Calculated properties

the monoclinic calcium molybdate(0 0 1) surface [C2/m] (2 O termination above Ca, from the bulk band edges) was studied in HSE, where its ionization potential equals 8.20 eV.